Calculated properties

Calculations on F at the C position paired with Ga at the Si position in 4H-SiC (4H polytype, charge +1, spin 1/2, on the hexagonal site of Si and the quasi-cubic site of C, about C1 symmetry, nucleus: Si with 4 C at 1.84 to 1.90 Å, 3.14 Å from the atom with the most spin) with HSE06 (remark: this charge is never the stable one; the isotropic part lacks core polarization) yield a ²⁹Si principal hyperfine coupling constant (smallest in magnitude) of -79.2 MHz, a median-magnitude eigenvalue of A(²⁹Si) of -79.4 MHz and a largest-magnitude principal value of the ²⁹Si hyperfine tensor of -83.0 MHz.
With LC-ωPBE-D3(BJ)/SMD//B3LYP-D4 with no outer waters, we obtain for the aqueous conversion of [Sn(C3H2O4)(OH)]⁻ (distorted trigonal pyramidal, singlet, ligand bound by 2 carboxyl O) to [Sn(C3H3O4)(OH)2]⁻ (trigonal pyramidal, singlet, ligand bound by 1 carboxyl O, protonated at carboxyl O) (balanced by liquid water; ligand, in any protonation state: malonate) (remark: not checked against measurements) a standard Gibbs free energy change at 25 °C of 33.7 kJ mol⁻¹.
With r²SCAN on r²SCAN+rVV10 geometries, we obtain for Sb-doped 2H-MoTe$_{2}$ (P63/mmc) with 1% of Te sites substituted (2.6×10²⁰ cm⁻³) (bulk layered crystal, periodic array of neutral dopants, at the undoped r2SCAN+rVV10 lattice, no spin-orbit coupling) (remark: the same calculation in HSE06 missed its lab check) a Drude optical mass parallel to c for the rigid valence bands of the undoped host with the same number of holes of 1.85 mₑ and an optical effective mass perpendicular to the c axis of the undoped host in the rigid-band approximation at the same hole concentration of 1.14 mₑ.
Calculations on Ag at the Zn position paired with a missing O atom in zinc oxide (ZnO) (net spin 1 μB at charge +2 and 0 μB at charge +1) with HSE06 + one-dimensional multiphonon theory (remark: one vibration describes it poorly; such values missed their lab check badly, and real capture can be far faster) yield a direct multiphonon hole capture cross-section at room temperature, charge state +1 of 7.6e-20 cm², a direct multiphonon hole capture cross-section at 150 K, charge state +1 of 3.9e-22 cm², a direct multiphonon hole capture cross-section at 450 K, charge state +1 of 6.5e-19 cm², a hole trapping coefficient at room temperature via direct multiphonon emission, trap charge state +1 prior to capture of 6.8e-13 cm³/s and a local Arrhenius activation energy of the cross-section for capturing a hole at charge +1, near 300 K of 0.16 eV.
Calculations on Cd at the In position paired with a P antisite on the In site in indium phosphide (InP) (charge +1, Cs symmetry, local vibrational mode: the 3rd highest of 9 found about its light atoms) with r2SCAN (remark: further local modes may be missing) yield a mode frequency (harmonic) of 375 cm⁻¹ and a vibrational wavenumber in the harmonic approximation using a cell with 64 sites and a single k point of 375 cm⁻¹.
With rev-vdW-DF2, we obtain for the band of the symmetric In-C stretch of CH3 bonded to In (one mode per cell) at the reacting site after the step InMe3 → InMe2* + Me* on clean Rh(111) (1.0 nm² cell) (remark: the product may have lower forms) a ⟨d⟩ of the stretching bonds of 2.213 Å.
With rev-vdW-DF2, we obtain for C5H7O2* (acac) → CH$_{3}$C(O)CHC(CH$_{2}$)O* + H* on mixed Al/Ru-terminated RuAl(110) (acac: acetylacetonate) a C-H separation at the saddle point for the dissociating bond of 1.52 Å, an absolute value of the transition-state imaginary frequency, frozen slab of 759 cm⁻¹, a q$_{Bader}$(ads) at the TS of -1.90 e and a zero-point energy contribution to the forward activation barrier of -0.14 eV.
With r²SCAN+rVV10, we obtain for a bilayer of α-In2Se3-type In2Te3 (fourfold side down) with its upper layer shifted 5/6 of the cell's long diagonal from AbBcA AcCbA stacking (sites lettered from the bottom, anions in capitals, AbBcA BaAcB is at 1/3) (remark: not checked against measurements; rough, as the gap is nearly or fully closed; a layer's own planes slip at some shifts, so it may keep its form only by symmetry) a ΔE relative to AbBcA BaAcB stacking of 61.80 meV per unit cell, an interlayer separation measured between the facing planes of atoms of 3.639 Å and an electrostatic potential offset between vacuum plateaus (top minus bottom) of -1825.3 mV.
With r2SCAN, we obtain for an O atom (bonded to 2 In and 1 Zn; 3.18 Å from the defect) at interstitial H (charge +1; as a hydroxyl; nearest metals Ga at 2.5 Å, In at 2.6 Å, In at 2.6 Å, In at 2.8 Å and Zn at 3.2 Å) in a-In–Ga–Zn–O with cation ratio In:Ga:Zn = 2:3:1 (remark: such values missed their lab check; a learned potential made the glass; includes a lasting rearrangement of the glass) a ¹⁷O quadrupolar coupling constant C_Q of 6.31 MHz and an EFG asymmetry parameter η of 0.43.
With PBEsol on HSE06 geometries, we obtain for Mn at the Sn position in tetragonal rutile SnO$_{2}$ (charge +1, spin 2, about C2v symmetry, nucleus: Mn with 6 O at 1.85 to 2.05 Å, part of the defect and with the most spin) (remark: not checked against measurements) an e²Qq/h (⁵⁵Mn) of -7.85 MHz.
With optB86b-vdW on r²SCAN geometries, we obtain for vacancy-mediated migration of Cu in rhodium silicide (RhSi) in Pnma (on Si's site, paired with a vacancy of Si, axes b < a < c) (remark: not checked against measurements) a solute–vacancy binding energy (positive = attractive) of 0.15 eV.
With r2SCAN, we obtain for beryllium telluride (BeTe) in F-43m (in tension along [110], other stresses relaxed) a min. Be-Te distance at max. stress (neighbors defined at zero strain) of 2.41 Å and a maximum Be–Te bond length at peak stress (bonds as defined in the unstrained crystal) of 2.77 Å.